We ran TASK on interstitial O near the interface of amorphous HfO2 on monolayer WS2 (0.3 Å into the monolayer WS2 from interface 1, bonded to 3 Hf at charge +1, bonded to 3 Hf at charge -2) (remark: one site in one model; includes a wider rearrangement of the stack; the defect moves or rebonds away from this site; not converged with the cell's size; its depth differs with its charge; the same calculation in HSE06 missed its lab check) and found that its transition level above valence band of monolayer WS2 (0/-2) is 1.21 eV.
We ran TASK on the H interstitial at SiO$_2$/polar Al$_{0.25}$Ga$_{0.75}$N interfaces (within amorphous SiO$_2$, 1.0 Å from interface 1 (Al$_{0.25}$Ga$_{0.75}$N (0001), metal face, against SiO$_2$), bonding to 1 O for Q = +1 and to 1 Ga for Q = -1) (remark: one site in one model; the H stays a proton, with its electrons on the stack's own atoms; the same calculation in HSE06 missed its lab check) and found that its effective correlation energy U (charge 0) is -2.00 eV.
When the added Ni atom (originally bonded to 3 Ni) carrying 2 Cl and 1 N2H4 on Ni(111) with an adatom (1.30 nm² cell) is calculated with r2SCAN+rVV10 (remark: a state may be metastable), the Bader charge of the Ni atom is 0.62 e, the total Bader charge of the ligands is -1.03 e, the outward displacement of the Ni atom is 0.15 Å, the length of the Ni atom's shortest bond to the surface is 2.35 Å and the number of the Ni atom's remaining bonds to the surface is 3.
We ran DFT-r2SCAN on an O atom (bonded to 4 In; 3.45 Å from the defect) at an O vacancy holding one H (charge -1; as H on metal; the missing O was bonded to 4 In; nearest metals In at 2.0 Å, In at 2.3 Å, In at 2.3 Å, In at 2.3 Å and In at 3.6 Å) in a-InGaO (In:Ga = 3:1) (remark: such values missed their lab check; a learned potential made the glass; it may ionize in a larger cell; metals trap two of the electrons, and in HSE06 such forms are almost never as stable as charge +1) and found that its quadrupole coupling C_Q of ¹⁷O is 2.70 MHz and its field-gradient asymmetry η is 0.46.
We ran HSE06 ΔSCF on r2SCAN+rVV10 geometries on a Sn atom (in C5H14NOSn; bonded to O, C and N, and to 2 O of the surface) of the adsorbed product of the step O-Sn(iPr)(NMe2)2* + H2O → O-Sn(iPr)(NMe2)(OH)* + HNMe2 (earlier: Sn(iPr)(NMe2)3 binds at O-H and loses NMe2 as HNMe2) on hydroxylated wurtzite ZnO(0001) (5.6 bridging OH/nm²) (areal coverage of 0.92 per square nanometer) (remark: not checked against measurements; the slab has an unscreened polarization field; the product may have lower forms) and found that its core-level Sn 3d5/2 binding-energy shift (relative to Sn bonded to 3 N and C in gaseous Sn(iPr)(NMe2)3) is -2.02 eV.
When the band of the O-H stretch of hydrogen-bonded OH bonded to Si (3 modes per cell) at the reacting site before the step O-H* + HfCl4 → O-HfCl3* + HCl on β-Si$_3$N$_4$(0001) surface terminated with 6.0 OH and 6.0 NH per nm² (cell area 1.5 nm²) is calculated with rev-vdW-DF2, the mean length of the stretching bonds is 0.984 Å.
When the Ca$_{\mathrm{Ga}}$–Mn$_{\mathrm{Ga}}$ complex in hexagonal GaN (charge +1, spin 1, about Cs symmetry, nucleus: Ga with 4 N at 1.91 to 2.02 Å, 3.25 Å from the atom with the most spin, mean of 2 alike) is calculated with PBEsol on HSE06 geometries, the quadrupole coupling eQVzz/h of ⁶⁹Ga is 30.2 MHz and the net spin on the atom (in its Voronoi cell) is 0.012 electrons.
We ran transition-state theory on PBEsol with r2SCAN+rVV10's prefactor on a single Sn adatom at a B step (with a triangular microfacet) of Ir(111) (remark: the same calculation in r2SCAN+rVV10 missed its lab check on barriers; only a scale, as the barrier is under 3 kT) and found that its rate per path of hopping on the terrace (400 °C) is 1.3e+11 s⁻¹.
When B$_{\mathrm{Ge}}$ in hexagonal GeO$_2$ (net spin moment: 2 μB for charge +1, 1 μB for charge 0, metastable defect configuration for charge 0) is calculated with DD-r2SCAN (remark: the same atoms are lower as another defect; the carrier changes its orbital on the way; a real capture probably passes through an excited state; from an extrapolated curve; such barriers missed their lab check, and real ones can be far lower), the classical capture barrier from the configuration-coordinate curves (hole capture at charge 0) is 0.01 eV.
We ran HSE06 on r2SCAN geometries on an O atom (bonded to 2 In and 1 Zn; 3.16 Å from the defect) at interstitial H (charge -1; as H on metal; nearest metals Ga at 1.8 Å, In at 2.1 Å, Ga at 2.5 Å, Zn at 2.6 Å and Ga at 2.6 Å) in amorphous oxide with a metal composition of In:Ga:Zn = 1:3:2 (remark: such values missed their lab check; a learned potential made the glass; usually not the lowest form at this charge) and found that its quadrupole coupling C_Q of ¹⁷O is 5.87 MHz.
When the reaction Br* + H* → HBr(g) (recombinative desorption) at the two atoms of the upper terrace's last dimer (Si-Br and Si-H) on 2×1-reconstructed Si(001) with rebonded SB steps, otherwise H-terminated (4.73 nm² surface cell) is calculated with RPBE//r2SCAN+rVV10 (remark: not checked against measurements; a structure isn't fully relaxed), the reaction energy (to the separated products) is 2.53 eV.
When Mn$_{\mathrm{V}}$ in VN [#187] is calculated with RPBE on r2SCAN geometries, the magnetic moment of Mn is 1.07 μB.
When a Zn atom (bonded to 4 O; 3.09 Å from the defect) at interstitial H (charge +1; as a hydroxyl; nearest metals Zn at 2.2 Å, Zn at 2.3 Å, Zn at 2.5 Å, Zn at 2.8 Å and Zn at 2.9 Å) in a-InZnO (In:Zn = 1:5) is calculated with DFT-r2SCAN (remark: such values missed their lab check; a learned potential made the glass), the quadrupole coupling C_Q of ⁶⁷Zn is 22.6 MHz and the field-gradient asymmetry η is 0.42.
When monoclinic (P21/c) ZrO2 with Mg on 3.12% of the cation sites and Ta on 6.25% of the cation sites (stress-free, one quasi-random Zr29Ta2MgO64 cell) is calculated with HSE06 on r2SCAN+rVV10 geometries (remark: not checked against measurements), the computed band gap (counting any defect levels) is 5.06 eV.
When Nb on Hf's site next to Si on Hf's site in monoclinic HfO2 [P21/c] (charge -2, spin 1/2, about C1 symmetry, nucleus: O with 1 Si at 1.70 Å and 2 Hf at 2.11 to 2.15 Å, 4.55 Å from the atom with the most spin) is calculated with DFT-HSE06 (remark: may be spin-contaminated), the net p spin on the atom (in its PAW sphere) is -0.032 electrons.
When the band of the skeletal bend at CH bonded to two C and Rh (the 2nd highest in wavenumber of 3 such; 2 modes per cell) at the reacting site after the step RuCp2 → Ru(C5H5)* + C5H5* on clean Rh(111) surface (cell area 1.0 nm²) is calculated with r2SCAN+rVV10 (remark: such values missed their lab check in r2SCAN+rVV10; the product may have lower forms), the harmonic wavenumber of the band's lowest mode is 595 cm-1 and the harmonic wavenumber of the band's highest mode is 611 cm-1.
When an O atom (bonded to 4 In; 2.87 Å from the defect) at interstitial H (charge -1; as a hydroxyl; nearest metals In at 2.3 Å, In at 2.7 Å, In at 2.7 Å, In at 2.8 Å and In at 3.1 Å) in In$_2$O$_3$ in the amorphous state is calculated with HSE06 on r2SCAN geometries (remark: such values missed their lab check; a learned potential made the glass; it may ionize in a larger cell; metals trap two of the electrons, and in HSE06 such forms are almost never as stable as charge +1; includes a lasting rearrangement of the glass; the sign means little, as η is near 1), the quadrupole coupling C_Q of ¹⁷O is 2.14 MHz.
When Na-Y co-doped wurtzite ZnO with 8.33% Na and 8.33% Y on the cation sites (fully relaxed, one Zn$_{40}$Na$_4$Y$_4$O$_{48}$ SQS, uniform switching through the layered hexagonal (P6_3/mmc) structure) is calculated with DFT (LDA) (remark: the same calculation in r2SCAN+rVV10 missed its lab check; real films switch at far lower fields), the intrinsic coercive field from the path's steepest slope (forward) is 12.4 MV/cm and the intrinsic coercive field from the path's steepest slope (backward) is 11.7 MV/cm.
We ran DFT-r2SCAN on the Sr$_{\mathrm{Zr}}$–Va$_{\mathrm{O}}$ complex in monoclinic ZrO$_2$ (most favourable atomic arrangement for each defect charge) (remark: not checked against measurements) and found that its relaxation volume (charge -2, Fermi level at the valence band top) is 10.0 Å³, its relaxation volume (charge -2, Fermi level at the conduction band bottom) is 9.8 Å³, its slope of the formation energy with tensile biaxial strain in the (001) plane (charge -2, Fermi level at the valence band top) is -243 meV/% and its slope of the formation energy with tensile strain under uniaxial stress along [100] (charge -2, Fermi level at the valence band top) is -103 meV/%.
We ran r2SCAN+rVV10 on OH on InP(100)(2×2) terminated by P dimers carrying one H per dimer (adsorbed as the whole molecule, 0.72 per square nanometre) (remark: a bond of the surface opens) and found that its shortest bond from adsorbate O to surface In is 2.20 Å and its largest change in O-H bond length on adsorption is 0.008 Å.
When the C$_{\mathrm{O}}$–C$_{\mathrm{O}}$ complex in alpha-Al$_2$O$_3$ (charge 0, C1 symmetry, local vibrational mode: the only one, mainly a stretch of C-C) is calculated with PBEsol at r2SCAN's lattice (remark: its lab check passed, but had no case like this), the harmonic wavenumber is 1203 cm-1.
We ran ωB97M-V/SMD//B3LYP-D4 on the aqueous-phase attack of the HF$_2$⁻ ion that cleaves the Si–N bond of SiF$_3$-NHSi(NH$_2$)$_3$ (a cluster representing silicon nitride) (3 additional explicit water molecules, 1 M etchant, associative mechanism) (remark: this method missed its lab check) and found that its Gibbs energy of the third intermediate relative to the separated reactants (adduct, 25 °C) is -91.1 kJ/mol, its Gibbs energy of the fourth transition state relative to the separated reactants (Si-N breaks, 25 °C) is -48.2 kJ/mol and its Gibbs energy of the product complex relative to the separated reactants (25 °C) is -82.7 kJ/mol.
When a Ti atom (in Br2Ti; bonded to 2 Br, and to 4 W of the surface) of reacted TiBr4 (split into Br2Ti (on W) and 2 × Br (on W)) on clean W(110) surface (areal coverage of 0.88 per square nanometer) is calculated with PBEsol ΔSCF on r2SCAN+rVV10 geometries (remark: its lab check passed, but had no case like this; its calibration, in a metal, may not carry over; other products may be lower; less sure for a transition metal in a compound), the core-level Ti 2p3/2 binding energy (from the Fermi level, calibrated to one measured line) is 454.15 eV.
We ran DFT (LDA) on perovskite SrTiO3 with 4 Ca for Sr in 8 formula units (one quasi-random cell, (111) film at -2% biaxial strain, space group P1) (remark: not checked against measurements) and found that its mean in-plane stress (positive if tensile) is -7.1 GPa.
When the etch step CF4(g) → CF3 (on 1 O) + F (on 1 Sn) (CF4 breaking its C-F bond) on bare rutile SnO2(110) (1.29 nm² cell) is calculated with r2SCAN+rVV10 (remark: not checked against measurements; sensitive to the slab's thickness), the adsorption energy before reaction (negative if bound) is -0.48 eV and the reaction energy (from the separated reactants to the product) is -2.05 eV.
We ran B3LYP-D4/C-PCM on the first intermediate in the aqueous cleavage of the Si-O bond of Si(OH)2-O in the ring Si(OH)2O(SiH2O)4 (a cluster model of SiO2) by HF with H3PO4 (3 further explicit waters, etchant at 1 mol/L, its parts already together, associative path; at this point: adduct) and found that its Si-O distance (bond to the leaving group) is 1.784 Å, its Si-F distance (new bond) is 1.710 Å and its angle between the new bond and the bond to the leaving group is 177 degrees.
We ran r2SCAN+rVV10 on a gain peak (mostly the C-O stretch of CO bonded to Ru) in the infrared difference spectrum (after less before, reacting groups only, field normal to the surface, 20 cm-1 line width) of the step O-H* + RuCpEt(CO)2 → O-Ru(C5H5)(CO)2* + C2H6 on α-cristobalite SiO2(101) with 4.9 single silanols per nm² (1.6 nm² cell) (remark: such values missed their lab check in r2SCAN+rVV10; the product may have lower forms) and found that its harmonic wavenumber is 2035 cm-1.
When Ge(110), with one H on each top Ge atom, after adsorbing 4.4 HCl per nm² (1.36 nm² cell) is calculated with r2SCAN+rVV10 (remark: a rebuilt layer, which a real surface needn't reach; this method missed its lab check on level shifts), the shift of the vacuum level from the unmodified surface (against the potential deep in the slab) is 0.98 eV.
We ran DFT-r2SCAN on interphase-boundary diffusion of F along coincidence-matched Rh(111)/β-Si$_3$N$_4$(0001) (25:3 coincidence cell, rotation angle 30°, Si$_3$N$_4$ strained by 2% and 2%) (remark: this method missed its lab check; an idealized interface) and found that its energy of the substitutional F above the most stable state of F there is 0.00 eV and its energy of the pair of substitutional F and a vacancy on Rh sites above the most stable state of F there is 0.03 eV.
When a Si atom (bonded to 3 Si at 2.33 to 2.35 Å; 0.0 Å from the defect's centre; 0.5 Å into the Si0.75Ge0.25 from the interface) at a Si dangling bond (backed by three Si, a centre of the Pb family) (charge -1; 0.5 Å into the Si0.75Ge0.25 from the interface) in a stack of SiO$_2$/strained-Si$_{0.75}$Ge$_{0.25}$(110) (in-plane lattice constant of Si) is calculated with r2SCAN ΔSCF on HSE06 geometries (remark: atoms' shifts narrowly missed their lab check; one small model of the interface; the frozen core made Si's shifts 12% too large in test molecules), the core-level Si 2p binding-energy shift (relative to the mean line inside the Si0.75Ge0.25 without the defect) is -1.68 eV.
When a Ga atom (neighbours O at 1.82, 1.83 and 1.94 Å; H at 1.55 Å; nearest metal Ga at 2.84 Å; 1.55 Å from the defect) at an O vacancy holding two H (charge 0; as two H on metals; the missing O was bonded to 3 Ga; nearest metals Ga at 1.7 Å, Ga at 2.1 Å, Ga at 2.9 Å, Ga at 3.2 Å and Ga at 3.5 Å) in Ga$_2$O$_3$ in the amorphous state is calculated with LAK ΔSCF on r2SCAN geometries (remark: not checked against measurements; a learned potential made the glass), the core-level Ga 2p binding-energy shift (relative to its element's mean in the defect-free film) is -0.84 eV.
When the reaction RuCp2* → Ru(Cp)* + (Cp)* on Al-terminated RuAl(100) precovered with 22.3 Ru per nm² (surface cell area 1.61 nm²) is calculated with RPBE//rev-vdW-DF2 (remark: the program warned about an electronic state; the search may have missed a lower arrangement of the layer), the energy of the transition state relative to the gas-phase reactant is -3.08 eV.